V3Sb2 (C2/m, #12) was studied in r2SCAN, where its average Bader volume of V equals 12.5 Å³ and its average Bader volume of Sb equals 28.1 Å³.
Na2FeGeS4 (I-4) was studied in r2SCAN, where its ΔH_f equals -0.88 eV/atom.
Within r2SCAN+rVV10, ordered Sn0.5Ge0.5Se (P21/m, #11) is found to have a 450 nm reflectance of 63 %, a 550 nm reflectance of 63 %, a 633 nm reflectance of 61 % and a 650 nm reflectance of 61 %.
Ca3AgAl3Sn2 (P-62m, #189) was studied in r2SCAN, where its number of 4d electrons per silver atom in filled states equals 9.7, its band center ε_4d − E_F of occupied Ag states equals -5.58 eV, its number of 3p electrons per aluminum atom in filled states equals 2.5, its band center ε_3p − E_F of occupied Al states equals -3.01 eV, its number of 5s electrons per tin atom in filled states equals 1.5 and its band center ε_5s − E_F of occupied Sn states equals -7.58 eV.